Simulation summary

Formula, Case, Method, Remark, Thermodynamically stable charge state for a Fermi energy at the VBM of single-layer WS2 [e], Lowest-energy charge state when the Fermi level is at the conduction band edge of the WS2 monolayer [e]
W_Hf near the amorphous HfO2/WS2 monolayer heterointerface, "z = 2.2 Å into a-HfO2 (z = 0 at interface 1), bonding neighbors: 7 O", HISS, one site in one model; shallow levels aren't counted; its depth differs with its charge, 2, 1